DFT results

wadsleyite-type manganese(II) orthogermanate / r2SCAN / magnetic moment 0.00 μB per atom
sulvanite-type copper vanadium selenide / r2SCAN+rVV10 / magnetic moment 0.00 μB per atom
lanthanum oxytelluride (space group #139) / HSE06 / magnetic moment 0.00 μB per atom
Sr24Sn3SiO32 (space group #221) / r2SCANh / magnetic moment 0.00 μB per atom
Na2Ni3O5 (space group #12) / r2SCAN+U+rVV10 (remark: the magnetic order is undecided) / magnetic moment 0.00 μB per atom
Hg2CdTe2S (space group Imm2) / r2SCAN+rVV10 / magnetic moment 0.00 μB per atom
MgHf3O (space group #63) / r2SCAN / magnetic moment 0.00 μB per atom
tetradymite Bi2Te2S / rev-vdW-DF2 / magnetic moment 0.00 μB per atom
Fe2Ni3 (space group #12) / r2SCAN / magnetic moment 1.59 μB per atom; vs experimental value: Fe0.4Ni0.6 (alloy, Fm-3m): saturation moment per atom 1.45 μB
Y5As2Se (space group #62) / r2SCAN+rVV10 / magnetic moment 0.00 μB per atom
AgZn2GaO4 (space group #31) / r2SCAN / magnetic moment 0.00 μB per atom
Na12Co4SiO4(CO3)4(PO4)3 (space group #1) / r2SCAN+U (remark: the magnetic order is undecided) / magnetic moment 0.02 μB per atom
CuC6O4N6H4 (space group P21/c) / r2SCAN+rVV10 (remark: the magnetic order is undecided) / magnetic moment 0.05 μB per atom
Re7Fe3 (space group #4) / r2SCAN / magnetic moment 0.58 μB per atom
o-terbium manganite / r2SCAN+U (remark: 4f moments left out) / magnetic moment 0.80 μB per atom
La3Ir2B2N3 (space group #139) / PBEsol / magnetic moment 0.00 μB per atom
NaB6 (space group Pm-3m) / r2SCAN / magnetic moment 0.00 μB per atom
Th4AlGe (space group #97) / r2SCAN / magnetic moment 0.00 μB per atom
CdCl2-type nickel(IV) oxide / r2SCAN+U / magnetic moment 0.00 μB per atom
La6Ir3Zn (space group #11) / r2SCAN / magnetic moment 0.00 μB per atom
Ca2B2O5 (space group P212121) / r2SCAN / magnetic moment 0.00 μB per atom
SrCuGe3 (space group I4mm) / r2SCAN / magnetic moment 0.00 μB per atom
zirconium diphosphate (space group #205) / r2SCAN / magnetic moment 0.00 μB per atom
eta-carbide Mo3Ni3C / r2SCAN (remark: the magnetic order is undecided) / magnetic moment 0.10 μB per atom
NdThPd6 (space group #123) / r2SCAN (remark: 4f moments left out) / magnetic moment 0.00 μB per atom
Y3GaTe2 (space group #139) / r2SCAN / magnetic moment 0.00 μB per atom
diarsenic pentoxide (space group #92) / HSE06 / magnetic moment 0.00 μB per atom
Mn3CuAl4 (space group Pmmm) / r2SCAN / magnetic moment 0.00 μB per atom
In36RhTe17Se18 (space group P3m1) / r2SCAN+rVV10 / magnetic moment 0.00 μB per atom
12R-lead diiodide / r2SCAN+rVV10 / magnetic moment 0.00 μB per atom
CuZnGaSe3 (space group #8) / HSE06 / magnetic moment 0.00 μB per atom
Pb7Zr8GeO24 (space group #1) / PBEsol / magnetic moment 0.00 μB per atom